Task: estimate the HSE result for a C atom (bonded to 1 H at 1.10 Å and 3 Si at 1.85 to 1.86 Å; bonded to the added H; 0.7 Å into the 4H-SiC from the interface) at a Si vacancy with added 2 H (charge -1; spin moment 1 μB; 2.1 Å into the 4H-SiC from the interface) in a stack of SiO$_{2}$ film on (11-20)-oriented 4H-SiC (remark: one small model of the interface).
Answer: intrinsic-atomic-orbital (IAO) charge of C (ground state) -1.10 e

Q: What does HSE give for an added C atom (bonded to 2 O at 1.24 to 1.30 Å and 1 Ga at 1.98 Å; 1.0 Å into the amorphous InGaZnO4 from the interface) at C on O's site with added H (charge +5; 2.7 Å into the amorphous InGaZnO4 from the interface) in a stack of amorphous Al2O3 on amorphous InGaZnO4 (remark: one small model of the interface; includes a wider rearrangement of the stack; atoms move off their sites)?
A: The intrinsic-atomic-orbital (IAO) charge of C (ground state) is 0.32 e.